When a surface W atom (bonded to 10 W, and to N of the adsorbate; level with the adsorbate-free surface's top heavy atom; one of 2 alike) beside the adsorbed product of the step N2H4 → NHNH2* + H* (N2H4 dissociates at a bond to H) on adsorbate-free W(110) (surface coverage 0.88 nm⁻²) is calculated with PBEsol ΔSCF on r²SCAN+rVV10 geometries (remark: its lab check passed, but had no case like this; the product may have lower forms), the core-level W 4f7/2 binding energy (from the Fermi level, calibrated to one measured line) is 31.23 eV and the core-level W 4f7/2 binding-energy shift (relative to the substrate's own line) is -0.16 eV.